DFT results

Fe3Co4Al (P4/mmm)
functional: r2SCAN meta-GGA
volume: 11.4 Å³/atom

CoV (Cmmm, no. 65), NSP calculation
functional: r2SCAN meta-GGA
volume: 11.4 Å³/atom

Tl3SiTe3 (P-1, no. 2)
functional: r²SCAN+rVV10
volume: 33.3 Å³/atom

CdHg2S3 (Cc, no. 9)
functional: r²SCAN+rVV10
volume: 25.4 Å³/atom

MoTaTi (I4mm, no. 107)
functional: r2SCAN meta-GGA
volume: 16.7 Å³/atom

AlGaMn (Amm2, no. 38)
functional: r2SCAN meta-GGA
volume: 16.3 Å³/atom

SnPt2Sb3 (Pm, no. 6)
functional: r2SCAN meta-GGA
volume: 23.7 Å³/atom

CdAg2GeSeS3 (Cm, no. 8)
functional: HSE06 hybrid DFT
volume: 24.0 Å³/atom

Al2Th3C2 (I4/mmm, no. 139)
functional: r2SCAN meta-GGA
volume: 21.1 Å³/atom

TmVO3 (Pnma)
functional: r2SCAN meta-GGA
volume: 10.9 Å³/atom

V3W3Si2 (Pmm2)
functional: r²SCAN+rVV10
volume: 13.7 Å³/atom

MgEu2H6 (P-3m1, no. 164)
functional: r2SCAN meta-GGA
volume: 11.3 Å³/atom